Q: What does DFT-PBEsol give for the neutral v_Ta defect (next to 1 Co, 4 Mo and 3 Ru) in Ta₄Mo₂RuCo (R3̄m) (32-atom simulation cell)?
A: The DOS near E_F (about ±0.4 eV) is 0.637 states/eV per atom, the spin polarisation of the electronic states near the Fermi level is 6.10 %, the net magnetic moment of the simulation cell (spin only) is 0.641 Bohr magnetons and the max. atomic spin moment m_s is 0.321 Bohr magnetons.

Q: What does DFT-HSE06 give for HfZrTiNi₄AsP₃ (Pm) (remark: doubtful: the average over energy may be far from the value at the Fermi level itself, and can even change the other way)?
A: The DOS near E_F (about ±0.4 eV) is 0.172 states/eV per atom.

Q: What does DFT (LDA) give for MnWB₄ (P2₁/m)?
A: The DOS near E_F (about ±0.4 eV) is 0.480 states/eV per atom and the max. atomic spin moment m_s is 0.001 Bohr magnetons.

Q: What does DFT-HSE06 give for the Cd_Ca defect in CaFeCoC₂ (I4̄m2) (1 out of 5)?
A: The DOS near E_F (about ±0.4 eV) is 0.212 states/eV per atom.